Computed values

Fe2PtNi [Pmmm], -1.6% biaxial strain in the (010) plane; GGA-PBEsol (remark: doubtful); E_strain 6.930 meV/atom
inverse spinel Mg2SnO4 [Imma], +1.5% shear strain between [010] and [001]; PET-MAD-S 1.6 (machine-learned potential); E_strain 0.844 meV/atom; τ_shear 1.553 GPa